OFR2 predicts that the Pt-Zn-Sn compound Pt₂ZnSn₄ (R3̄m, #166) has a calculated Eg of 0.00 eV. r2SCAN predicts that rubidium lithium chromium iodide (Rb₂LiCrI₆) (P3̄m1, #164) (remark: doubtful) has an effective mass of electrons of 1.01 m_0. r²SCAN+D3(BJ) predicts that CH₈N₄O₄S (P1̄, #2) (at 2 GPa) has a lattice parameter along the a axis of 5.846 angstrom, a unit-cell edge length b of 7.236 angstrom, a c-axis length of 7.416 angstrom, a ρ_calc of 2.033 g cm⁻³, a mean nearest-neighbor separation of 1.171 angstrom and a shortest H–neighbor distance in the first coordination shell of 1.011 angstrom. LDA gives 1T-niobium disulfide a mean atomic volume of 17.6 Å³ per atom. PET-OMat-S (machine-learned potential) gives Pd2Ni3GeSi3 (Amm2) (+1.2% shear strain between [010] and [100]) an elastic strain energy of 0.305 meV/atom and a shear stress τ of 0.598 GPa. HSE06 predicts that the Ta-Cr-Cu compound Ta₂CrCu (P4/mmm, #123) has a compression modulus of 207 GPa. vdW-DF predicts that carbon dioxide (P4₂/mnm, #136) has a calculated Eg of 6.90 eV. PET-OMat-S (machine-learned potential) predicts that Sc₅PBi₄ (Immm, #71) has a Hill shear modulus of 30.10 GPa, a Young's modulus (Voigt–Reuss–Hill average) of 77.82 GPa, a Poisson's ratio from the Hill-averaged bulk and shear moduli of 0.293, an isotropic aggregate VP of 3.809 km/s, a vt (polycrystal) of 2.063 km/s and a θD^el of 232.5 K.